* HfSiO4 (space group I41/amd), N on O's site next to P on Si's site, charge -1, spin 1/2, about C1 symmetry, nucleus: O with 1 P at 1.55 Å and 2 Hf at 2.24 Å, 2.24 Å from the atom with the most spin: hybrid DFT (HSE06) (remark: this charge is never the stable one) isotropic ¹⁷O hyperfine coupling a 8.00 MHz, axial ¹⁷O hyperfine coupling b (A∥ = a + 2b) -1.07 MHz, quadrupole coupling eQVzz/h of ¹⁷O -5.28 MHz, field-gradient asymmetry η 0.48, net spin on the atom (in its Voronoi cell) 0.045 electrons, net s spin on the atom (in its PAW sphere) -0.001 electrons
* clean MgO(100), surface Mg atom (bonded to 5 O, and to F of the adsorbate; level with the adsorbate-free surface's top heavy atom) beside intact adsorbed hexafluoroacetylacetone (enol), 0.71 nm⁻² coverage: r2SCAN ΔSCF on r2SCAN+rVV10 geometries (remark: its lab check passed, but had no case like this; at best metastable, as a reacted form is lower; a bond of the surface opens) core-level Mg 2p3/2 binding-energy shift (relative to the substrate's own line) 1.00 eV, initial-state part of the Mg 2p3/2 shift (relative to the substrate's own line) 0.76 eV, final-state (screening) part of the Mg 2p3/2 shift (relative to the substrate's own line) 0.24 eV
* an O vacancy near the interface of amorphous Hf0.5Zr0.5O2 on amorphous SiO2, 1.2 Å into the amorphous Hf0.5Zr0.5O2 from interface 1, total charge 0, reaction: the O vacancy + H2 → 2 H on its cations: r2SCAN+rVV10 (remark: one path at one site in one model; the H2 is bound to the site; not checked against measurements) energy of the transition state relative to the neutral site alone and H2 in the gas 0.49 eV, energy of the final state relative to the neutral site alone and H2 in the gas -1.39 eV
* adsorbate-free buckled-dimer Si(100)-p(2×2) surface, one impact of a neutral 25 eV Ar atom, 30° from the surface normal, b = 0.69 Å from Si (at the top) and b = 1.27 Å from Si (1.4 Å below top), T_slab = 0 K, depth below the uppermost host atom, negative above: r2SCAN molecular dynamics (remark: one trajectory, not a mean) kinetic energy of the projectile (at 1.2 fs) 25.01 eV, kinetic energy of the projectile (at 7.1 fs) 24.84 eV, kinetic energy of the projectile (at 13.1 fs) 23.93 eV, kinetic energy of the projectile (at 19.2 fs) 20.97 eV, kinetic energy of the projectile (at 26.3 fs) 11.09 eV, kinetic energy of the projectile (at 37.7 fs) 5.10 eV
* initially bare amorphous InGaZnO4 surface with O replaced by 2 F (3.4 per nm²), recoil ejection of GaF from the surface, kick along the outward normal to the group GaF as a whole with ligands that it shared with its neighbours, which has 2 Ga-O, 2 Ga-F and 1 F-Zn bonds to the surface and whose Ga lies 1.52 Å below the highest atom, 1.16 nm² cell at 0 K, one trajectory after a recoil of 14.89 eV: r2SCAN molecular dynamics (remark: a learned potential made the glass) gain in potential energy (at 9.38 fs) 1.92 eV, gain in potential energy (at 20.16 fs) 3.59 eV, gain in potential energy (at 32.39 fs) 5.48 eV, gain in potential energy (at 45.83 fs) 6.98 eV, gain in potential energy (at 61.88 fs) 7.00 eV, gain in potential energy (at 83.93 fs) 7.60 eV
* neutral 180° domain wall in monolayer GeSe of the SnS type, at -2% strain along the armchair axis with the other axis held, started between two rows, two walls per 10 cells: DFT (PBEsol) (remark: not checked against measurements; the walls overlap; the wall may be at a saddle, and functionals differ widely) wall energy (negative if stripes are preferred) 15.32 meV/Å, peak polar displacement between the walls as a share of the uniform layer's 0.43
* bare wurtzite ZnO(10-10), reaction SiH2Cl2 → SiH2Cl* + Cl* (dissociative adsorption), 1.34 nm² supercell: RPBE//r2SCAN+rVV10 (remark: not checked against measurements; includes a rearrangement of the surface) adsorption energy before reaction (negative if bound) -1.56 eV
* amorphous In-Ga oxide (In:Ga = 1:2), Ga atom (bonded to 4 O; 2.52 Å from the defect) at an O vacancy holding two H (charge +2; as one H on metal and a hydroxyl; the missing O was bonded to 2 Ga; nearest metals Ga at 1.8 Å, Ga at 2.0 Å, Ga at 2.7 Å, In at 3.3 Å and In at 3.5 Å): DFT (r2SCAN) (remark: such values missed their lab check; a learned potential made the glass) quadrupole coupling C_Q of ⁷¹Ga -19.7 MHz, field-gradient asymmetry η 0.61